Calculated properties

non-spin-polarized r2SCAN+rVV10//rev-vdW-DF2 in VASP gives the reaction TiI4* → TiI3* + I* on C54-TiSi2(131) (remark: the same calculation in rev-vdW-DF2 missed its lab check; these minima needn't be the lowest) a ΔE‡_fwd relative to the local minimum adjoining the TS on the reactant side of 0.009 eV and a reverse barrier from the local minimum just after the transition state of 0.373 eV.